Al5NiY (P4/mmm, No. 123) / r2SCAN+rVV10 / formation energy: -0.48 eV/atom
InBi (indium bismuthide) (P4/nmm, No. 129), tin substituting for bismuth (Sn_Bi), on 1 of 16 sublattice sites / DFT (PBEsol) / lattice constant a: 4.894 Å / lattice constant c: 4.845 Å / mean distance from the doped site to its 4 nearest neighbours: 3.137 Å / change in volume per atom: -0.881 %
Al4Co3Rh (P4/mmm, No. 123), neutral cobalt monovacancy (V_Co) (site 1 of 2), 32-atom supercell, elemental reference states / DFT (PBEsol) (remark: doubtful) / formation energy: 1.47 eV
NbTl2CsTeSe3 (Cm, No. 8) / hybrid DFT (HSE06) / density: 5.617 g/cm³ / mean distance to the nearest neighbour: 2.760 Å / lattice constant a: 9.021 Å / lattice constant b: 10.85 Å / lattice constant c: 7.432 Å / β of the conventional cell: 125.7 °
Hg5ZnS3Se3 (P3m1), P substituting for S (site 3 of 3), 1 in 9 / DFT (r2SCAN) / substitution energy: 1.61 eV
Pb5SSe3Te (Cm, No. 8) / DFT (PBEsol) (remark: without LO-TO splitting) / highest zone-center phonon: 177 cm-1
Zn3Ru (I4/mmm, No. 139) / GAM / density of states within about 0.4 eV of the Fermi level: 0.462 states/eV per atom
TiSnO3 (P2_1/m, No. 11), (010) surface plane, 7.5 Å thin film / hybrid DFT (HSE06) / calculated smallest direct gap: 3.824 eV
CdCa2I6 (P-31m, No. 162) / HSE06+D3 / lattice constant a: 7.683 Å / lattice constant c: 7.158 Å / density: 4.329 g/cm³ / mean distance to the nearest neighbour: 3.050 Å / mean spacing of the layers: 7.158 Å
D019 InNi3, (10-10) surface plane, 13.7 Å thin film / DFT (PBEsol) / surface energy: 1.52 J/m2
PbGeI4 (C2/m, No. 12), ultrathin sheet, layer number N = 1 / rVV10 / calculated band gap: 2.21 eV
MoCa2N3 (P-1, No. 2), (001) surface plane, 11.8 Å thin film / vdW-DF-C09 / calculated smallest direct gap: 1.402 eV
GaNiFeMn (F-43m, No. 216), mercury substituting for gallium (Hg_Ga), on 1 of 8 sublattice sites / DFT (r2SCAN) / largest spin moment on one atom: 3.511 μB
Zn4SeTe3 (P3m1, No. 156), neutral zinc self-interstitial (Zn_i), 32-atom supercell, elemental reference states / DFT (r2SCAN) / formation energy: 2.17 eV
Ge2STe (Pmc2_1, No. 26), ultrathin sheet, 2 layers thick / DFT (LDA) (remark: doubtful) / electron affinity: 3.79 eV
gamma-manganese dioxide (C2/m, No. 12), (001) surface plane, 19.6 Å thin film / DFT (LDA) (remark: not the ground state) / largest spin moment on one atom: 2.959 μB
ZrRu3C (Pm-3m), Ta substituting for Zr, 1 in 8 / DFT (r2SCAN) / density of states within about 0.4 eV of the Fermi level: 0.315 states/eV per atom
BiIn4 (C2/m, No. 12) / DFT (r2SCAN) / volume: 28.4 Å³/atom
Rb2LiAlH6 (Fm-3m), (110) surface, 5.6 Å film / TM / calculated smallest direct gap: 2.475 eV
BiPdBaSb (Cmcm, No. 63) / DFT (r2SCAN) / density of states within about 0.2 eV of the Fermi level: 0.325 states/eV per atom
NbZrN (P4/nmm, No. 129), (100) surface plane, 4.9 Å thin film / r2SCAN+rVV10 (remark: doubtful) / density of states within about 0.2 eV of the Fermi level: 0.604 states/eV per atom
antifluorite rubidium oxide (Fm-3m, No. 225) / DD-r2SCANH / calculated widest gap near the Fermi level: 4.005 eV / calculated gap between filled and empty levels: 4.005 eV
Al4MgSr (P6/mmm, No. 191), (10-10) surface plane, 4.0 Å thin film / hybrid DFT (HSE06) (remark: doubtful: it includes the strain energy of another functional's geometry) / surface energy: 0.98 J/m2
Ruddlesden–Popper Ti2Sr3O7, selenium substituting for oxygen (Se_O) (site 1 of 3), on 1 of 28 sublattice sites / DFT (PBEsol) / calculated widest gap near the Fermi level: 1.310 eV / calculated gap between filled and empty levels: 1.310 eV [measured: undoped Ti2Sr3O7 (layered perovskite, I4/mmm): band gap = 3.2 eV]